| Formula | Symmetry | Case | Theory | Result | experimental value |
|---|---|---|---|---|---|
| Si4GeSn3 | P-43m | - | hybrid DFT (HSE06) | calculated lowest direct bandgap 1.021 eV; Voigt–Reuss–Hill shear modulus 46.75 GPa; isotropic Young's modulus in the Voigt–Reuss–Hill (VRH) scheme 114.3 GPa; elastic stiffness c11 114.9 GPa; elastic stiffness c12 45.74 GPa; elastic stiffness c44 57.18 GPa | - |
| MgHg4S4Se | R3m | +0.8% biaxial strain in the (0001) plane | DFT (r2SCAN) | calculated lowest direct bandgap 0.184 eV | - |
| Cd4Mg2S5Se | Pmm2 | - | r2SCAN+SOC | calculated lowest direct bandgap 1.099 eV | - |
| NbLa2KO6 | C2/m | -2% biaxial strain in the (001) plane | DFT (r2SCAN) | calculated lowest direct bandgap 4.162 eV | - |
| InSr2O3H | I4mm | - | DD-r2SCANH | calculated lowest direct bandgap 5.863 eV | - |
| AlBa3O4F | I4/mcm | - | AK13 | calculated lowest direct bandgap 5.117 eV | - |
| Al2B3P4Sb | R3m | - | DFT (r2SCAN) | calculated lowest direct bandgap 1.192 eV | - |
| IrPTe | P2_13 | - | DFT (r2SCAN) | calculated lowest direct bandgap 1.809 eV | - |
| YRbO2 | P6_3/mmc | - | hybrid DFT (HSE06) | calculated lowest direct bandgap 5.335 eV | - |
| Mg3V2O8 | Cmce | -1% biaxial strain in the (001) plane | hybrid DFT (HSE06) | calculated lowest direct bandgap 5.143 eV; elastic strain energy 1.596 meV per atom; average in-plane stress (tensile positive) -2.366 GPa | unstrained Mg3V2O8 (Cmce): optical gap = 3.85 eV (fundamental absorption boundary, optical absorption) |
| IrTaSi | F-43m | -4.5% uniaxial strain along [111] | hybrid DFT (HSE06) | calculated lowest direct bandgap 1.996 eV; elastic strain energy 36.87 meV per atom; uniaxial normal stress (compression negative) -15.22 GPa | - |
| YSi2TaSe8 | I-4m2 | - | DFT (PBEsol) | calculated lowest direct bandgap 0.474 eV | - |